| Formula | Space group | Case | Method | Thermopower at 300 K for hole doping of 10²⁰ cm⁻³ within the constant scattering time approximation [uV/K] | Conductivity effective mass at a hole concentration of 10²⁰ cm⁻³ and 300 K [mₑ] | Complexity factor N_v*K* at a hole doping level of 10²⁰ cm⁻³ and T = 300 K | Power factor S²σ at optimal hole doping at 300 K for a relaxation time of 10 fs [μW/(cm K²)] | (S²σ)_max for hole doping along the highest-PF axis (CRTA, τ = 10 fs, T = 300 K) [μW/(cm K²)] | p-type PF_best/PF_worst at 300 K and the optimal doping for the best axis |
|---|---|---|---|---|---|---|---|---|---|
| tetragonal Li2MgSiO4 | I-4 | temperature: 300, bands: hse06, doping: 20 | Boltzmann transport at a constant relaxation time (r2SCAN's bands fitted to HSE06's, without spin-orbit coupling) | 430 | 4.85 | 4.5 | 31.2 | 38.3 | 2.2 |